Computed values

- SnO (tin monoxide) (F-43m): vdW-DF heat of formation -1.05 eV/atom; vs measured: SnO (tetragonal, P4/nmm): formation enthalpy = -280.71 kJ/mol (298 K)
- NaLiTa2O6 (P4/mmm): SevenNet-0 (machine-learned potential) heat of formation -2.64 eV/atom
- KNaTa2O6 (P4/mmm): GGA-PBEsol heat of formation -2.71 eV/atom
- Li2NiF4 (lithium tetrafluoronickelate(II)) (Imma): PBE+U heat of formation -2.84 eV/atom